## a-GaZnO (Ga:Zn = 2:1), Ga atom (bonded to 4 O; 3.17 Å from the defect) at an O vacancy holding one H (charge +1; as H on metal; the missing O was bonded to 2 Ga and 1 Zn; nearest metals Ga at 1.7 Å, Zn at 3.0 Å, Ga at 3.0 Å, Ga at 3.2 Å and Ga at 3.5 Å)
LAK on r2SCAN geometries results
remark: such values missed their lab check; a learned potential made the glass; includes a lasting rearrangement of the glass
nuclear quadrupole coupling constant C_Q of ⁷¹Ga: 19.9 MHz

## amorphous Ga-Zn oxide (Ga:Zn = 5:1), Ga atom (bonded to 5 O; 3.57 Å from the defect) at an O vacancy (charge +2; the missing O was bonded to 3 Ga; nearest metals Ga at 1.8 Å, Ga at 1.9 Å, Ga at 2.6 Å, Ga at 3.2 Å and Ga at 3.3 Å)
DFT-r2SCAN results
remark: such values missed their lab check; a learned potential made the glass; includes a lasting rearrangement of the glass
nuclear quadrupole coupling constant C_Q of ⁷¹Ga: 14.8 MHz
η (EFG): 0.67

## amorphous form of Ga$_{2}$O$_{3}$, Ga atom (bonded to 5 O; 2.53 Å from the defect) at interstitial H (charge -1; as a hydroxyl; nearest metals Ga at 2.5 Å, Ga at 2.5 Å, Ga at 2.8 Å, Ga at 2.9 Å and Ga at 3.1 Å)
LAK on r2SCAN geometries results
remark: such values missed their lab check; a learned potential made the glass; metals trap two of the electrons
nuclear quadrupole coupling constant C_Q of ⁷¹Ga: -22.4 MHz

## amorphous In-Ga oxide (In:Ga = 1:5), Ga atom (bonded to 4 O; 3.19 Å from the defect) at an O vacancy with one H 2.8 Å away (charge -1; as H on metal; the missing O was bonded to 3 Ga; the metals nearest to the vacant site are Ga at 1.5 Å, Ga at 1.7 Å, Ga at 2.2 Å, Ga at 3.2 Å and Ga at 3.3 Å)
LAK on r2SCAN geometries results
remark: such values missed their lab check; a learned potential made the glass; metals trap two of the electrons, and in HSE06 such forms are almost never as stable as charge +1
nuclear quadrupole coupling constant C_Q of ⁷¹Ga: -15.9 MHz

## a-InGaO (In:Ga = 1:2), Ga atom (bonded to 4 O; 3.79 Å from the defect) at an O vacancy (charge 0; the missing O was bonded to 2 In and 2 Ga; nearest metals Ga at 1.5 Å, In at 1.8 Å, In at 2.2 Å, Ga at 2.5 Å and Ga at 3.7 Å)
DFT-r2SCAN results
remark: such values missed their lab check; a learned potential made the glass; the sign means little, as η is near 1
nuclear quadrupole coupling constant C_Q of ⁷¹Ga: 15.0 MHz
η (EFG): 0.99

## a-In–Ga–Zn–O with cation ratio In:Ga:Zn = 2:3:1, Ga atom (bonded to 5 O; to 4 O without the defect; 3.49 Å from the defect) at interstitial H (charge +1; as a hydroxyl; nearest metals Zn at 2.3 Å, Zn at 2.4 Å, Ga at 2.4 Å, Ga at 2.5 Å and In at 3.0 Å)
LAK on r2SCAN geometries results
remark: such values missed their lab check; a learned potential made the glass
nuclear quadrupole coupling constant C_Q of ⁷¹Ga: 15.0 MHz

## a-In–Ga–Zn–O with cation ratio In:Ga:Zn = 1:4:1, Ga atom (with a share of the trapped electrons; neighbours O at 1.96, 2.05, 2.05 and 2.16 Å; nearest metal Ga at 2.88 Å; 1.78 Å from the defect) at an O vacancy (charge 0; the missing O was bonded to 1 In and 2 Ga; nearest metals Ga at 1.8 Å, In at 1.8 Å, Ga at 2.6 Å, Ga at 3.3 Å and Ga at 3.3 Å)
LAK on r2SCAN geometries results
remark: such values missed their lab check; a learned potential made the glass
nuclear quadrupole coupling constant C_Q of ⁷¹Ga: -6.9 MHz
η (EFG): 0.70

## amorphous Ga-Zn oxide (Ga:Zn = 1:1), Ga atom (with a share of the trapped electrons; neighbours O at 1.92, 1.92 and 2.07 Å; nearest metal Zn at 2.36 Å; 3.43 Å from the defect) at interstitial H (charge -1; as a hydroxyl; nearest metals Ga at 2.4 Å, Zn at 2.5 Å, Zn at 2.5 Å, Ga at 2.8 Å and Ga at 3.0 Å)
DFT-r2SCAN results
remark: such values missed their lab check; a learned potential made the glass; metals trap two of the electrons
nuclear quadrupole coupling constant C_Q of ⁷¹Ga: -25.4 MHz
η (EFG): 0.84